First-principles data

formula	symmetry	theory	ε$_{∞}$ (r2SCAN)
orthorhombic Ag$_{2}$GeS$_{3}$	Cmc2$_{1}$	r2SCAN	7.19
chalcopyrite copper aluminum disulfide	-	r2SCAN	5.91
KVMoO6	Cm	r2SCAN	4.00
rhombohedral sodium tantalate	R3c	r2SCAN	4.61
pyrite-type MgSe2	Pa-3	r2SCAN	6.43
LiCuIn2Te4	I-42m	r2SCAN	8.95
Be5Al13C4N11	P3m1	r2SCAN	4.85
tetragonal MgAl$_{2}$SiN$_{4}$	I$\bar{4}$2m	r2SCAN	4.21